DFT results

[DFT-LDA] YRh7 in Fm-3m, neutral Rh vacancy (next to 12 Rh), 32-atom cell: density of states N(E) averaged over approximately EF ± 0.4 eV = 1.089 states/eV per atom
[hybrid DFT (HSE06)] V3Cr4 in R-3, no. 148, Sn dopant on a vanadium site (Sn(V)), 1-in-12 replacement: density of states N(E) averaged over approximately EF ± 0.4 eV = 0.575 states/eV per atom
[DFT (r2SCAN)] Mg3Ge2 in P43212, no. 96, In dopant on a Ge site (InGe), 1-in-16 replacement: density of states N(E) averaged over approximately EF ± 0.4 eV = 0.259 states/eV per atom
[r2SCAN+SOC] Zr10AlSnSb4 in I422, no. 97, Cd dopant on a Sb site (CdSb), with 12.5% cadmium: density of states N(E) averaged over approximately EF ± 0.4 eV = 0.704 states/eV per atom
[DFT (r2SCAN)] Mo2VSnS8 in P3m1, Bi substituting for Mo (site 1 of 2), 1 in 6: density of states N(E) averaged over approximately EF ± 0.4 eV = 0.206 states/eV per atom, electron spin polarization in an energy window around EF = 9.90 %, largest local magnetic moment (spin contribution) = 1.134 μ_B
[DFT (PBEsol)] LaPdSi in I41md, Gd substituting for La, 25% Gd: density of states N(E) averaged over approximately EF ± 0.4 eV = 0.711 states/eV per atom, electron spin polarization in an energy window around EF = -5.00 %, net spin magnetic moment per cell = 7.079 μ_B, largest local magnetic moment (spin contribution) = 7.007 μ_B
[DFT (r2SCAN)] Cu6ZnO8 in I4/mmm, no. 139, F dopant on an O site (FO), 1-in-16 replacement: density of states N(E) averaged over approximately EF ± 0.4 eV = 0.460 states/eV per atom
[r2SCAN+D3(BJ)] Ti2NbZn in P4/mmm, no. 123, neutral Zn-on-Ti antisite defect (ZnTi), 32 atoms per supercell: density of states N(E) averaged over approximately EF ± 0.4 eV = 0.944 states/eV per atom
[HISS] Au3Bi5Sb in P31m, no. 157, neutral vacancy on the Bi sublattice (VBi) (3-fold site), 27 atoms per supercell: density of states N(E) averaged over approximately EF ± 0.4 eV = 0.380 states/eV per atom
[DFT-LDA] Nb2W2S5Te3 in Cm, Br substituting for S (site 2 of 5), 1 in 10 (remark: doubtful: the cells may differ in a second way, such as a distortion that only some of them made, so their differences needn't come from the stated change): density of states N(E) averaged over approximately EF ± 0.4 eV = 0.378 states/eV per atom
[MS-B86bl] RuPtAl2 in P4/mmm, no. 123, neutral Al-on-Ru antisite defect (AlRu), 32 atoms per supercell: density of states N(E) averaged over approximately EF ± 0.4 eV = 0.219 states/eV per atom
[DFT (PBEsol)] Fe3Pt5 in P2/m, no. 10, Al dopant on a Fe site (AlFe) (next to 2 Fe and 10 Pt), 1-in-12 replacement: density of states N(E) averaged over approximately EF ± 0.4 eV = 0.840 states/eV per atom, electron spin polarization in an energy window around EF = 0.04 %, net spin magnetic moment per cell = 3.849 μ_B, largest local magnetic moment (spin contribution) = 3.124 μ_B
[hybrid DFT (HSE06)] Ta2Ru5Al3 in P-1, no. 2, Si dopant on an Al site (SiAl) (site 1 of 2), 1-in-9 replacement: density of states N(E) averaged over approximately EF ± 0.4 eV = 0.260 states/eV per atom
[r2SCAN+SOC] Hf4PtSe6Te4 in P3m1, no. 156: density of states N(E) averaged over approximately EF ± 0.4 eV = 0.177 states/eV per atom
[DFT (PBEsol)] ZrTi6Sn4 in R-3m, no. 166, neutral Sn self-interstitial (Sn(i)), 33 atoms per supercell: density of states N(E) averaged over approximately EF ± 0.4 eV = 0.927 states/eV per atom
[r2SCAN+rVV10] Hf2TaS4Se2 in P3m1, no. 156, Y dopant on a Ta site (YTa), 1-in-4 replacement: density of states N(E) averaged over approximately EF ± 0.4 eV = 0.190 states/eV per atom
[DFT-LDA] CrMnFeGa in F-43m: density of states N(E) averaged over approximately EF ± 0.4 eV = 1.032 states/eV per atom
[hybrid DFT (HSE06)] La3ScNi8 in Cm, no. 8, neutral vacancy on the Ni sublattice (VNi) (site 1 of 4), 36 atoms per supercell: density of states N(E) averaged over approximately EF ± 0.4 eV = 0.446 states/eV per atom
[SOGGA] TiCuSn4 in P4/mcc, no. 124, Nb dopant on a Ti site (NbTi), 1-in-4 replacement: density of states N(E) averaged over approximately EF ± 0.4 eV = 0.613 states/eV per atom
[OFR2] Pt4AgTe8 in I-4m2, no. 119, P dopant on a Te site (PTe) (4-fold site), 1-in-16 replacement: density of states N(E) averaged over approximately EF ± 0.4 eV = 0.362 states/eV per atom
[DFT (PBEsol)] TiTa2V3C3 in P3m1, no. 156: density of states N(E) averaged over approximately EF ± 0.4 eV = 0.656 states/eV per atom
[DFT (PBEsol)] YZrMo4 in F-43m, neutral Y-on-Zr antisite, 24-atom cell: density of states N(E) averaged over approximately EF ± 0.4 eV = 0.920 states/eV per atom
[DFT (r2SCAN)] Zr2PtAu3 in P4mm, no. 99, Hf dopant on a Zr site (HfZr) (next to 6 Au and 4 Pt), 1-in-8 replacement: density of states N(E) averaged over approximately EF ± 0.4 eV = 0.370 states/eV per atom
[DFT (PBEsol)] Cu2CdSnSTe3 in Cm, Se substituting for Te (site 2 of 2), 1 in 12: density of states N(E) averaged over approximately EF ± 0.4 eV = 0.132 states/eV per atom
[r2SCAN+SOC] Li2Tl in Cmcm, no. 63, Cd dopant on a Tl site (CdTl), 1-in-12 replacement: density of states N(E) averaged over approximately EF ± 0.4 eV = 0.280 states/eV per atom
[DFT-LDA] ordered NbMoS1.5Se2.5 in Cm, no. 8: density of states N(E) averaged over approximately EF ± 0.4 eV = 0.377 states/eV per atom
[WC] MnP-type PtSi, Fe dopant on a Pt site (FePt), 1-in-16 replacement: density of states N(E) averaged over approximately EF ± 0.4 eV = 0.262 states/eV per atom
[HSEsol] Cu3AsS4 in P-43m, Bi substituting for As, 1 in 4: density of states N(E) averaged over approximately EF ± 0.4 eV = 0.241 states/eV per atom
[DFT (r2SCAN)] Ag9Cu in Pmmm, no. 47, neutral B interstitial defect (B(i)), 40 atoms per supercell: density of states N(E) averaged over approximately EF ± 0.4 eV = 0.261 states/eV per atom
[HISS+SOC] ZrTa2C3 in C2/c, no. 15, neutral Ta-on-Zr antisite defect (TaZr), 36 atoms per supercell: density of states N(E) averaged over approximately EF ± 0.4 eV = 0.228 states/eV per atom
[DFT (r2SCAN)] Pd2Au3In in Fddd, no. 70, Ga dopant on an In site (GaIn), with 25% gallium: density of states N(E) averaged over approximately EF ± 0.4 eV = 0.330 states/eV per atom
[vdW-DF3-opt2] PdNiCuSn in I-4m2, Bi substituting for Sn, 1 in 8: density of states N(E) averaged over approximately EF ± 0.4 eV = 0.476 states/eV per atom